First-principles data

formula & method & remark & minimum energy thermochemically required for the reaction at 0 K [eV] \\
\hline
gas-phase dissociative electron attachment e⁻ + GeMe2(OMe) → GeMe(OMe) + CH3⁻ & PBE0-D3(BJ)//ωB97X-D3(BJ) & not checked against measurements & 1.67 \\